DFT results

Task: estimate the linear response in PBEsol result for sudburyite (PdSb) (P63/mmc).
Answer: electron-phonon interaction constant λ 0.51

Task: estimate the linear response in r2SCAN result for Be5Al3B4 (I-42m).
Answer: electron-phonon interaction constant λ 0.27

Task: estimate the linear response in PBEsol result for TiP (P63/mmc).
Answer: electron-phonon interaction constant λ 0.35

Q: What does linear response in PBEsol give for WMoB2 (Amm2)?
A: The electron-phonon interaction constant λ is 0.61.

Task: estimate the linear response in r2SCAN result for Li2PdAs (F-43m).
Answer: electron-phonon interaction constant λ 0.77

Task: estimate the linear response in PBEsol result for CaRhN (P42/mmc).
Answer: electron-phonon interaction constant λ 0.65

Q: What does linear response in PBEsol give for SrGa2 (P6/mmm)?
A: The electron-phonon interaction constant λ is 0.39.

Q: What does linear response in PBEsol give for ZrOsP (P-62m)?
A: The electron-phonon interaction constant λ is 1.85.

Q: What does linear response in r2SCAN give for BaAu2Si2 (I4/mmm)?
A: The electron-phonon interaction constant λ is 0.63.

Task: estimate the linear response in PBEsol result for MgNb2MoH4 (P4/mmm).
Answer: electron-phonon interaction constant λ 0.46

Q: What does linear response in PBEsol give for MgAl2 (Fd-3m)?
A: The electron-phonon interaction constant λ is 0.46.

Q: What does linear response in PBEsol give for La2CuSb2 (P-4m2)?
A: The electron-phonon interaction constant λ is 0.23.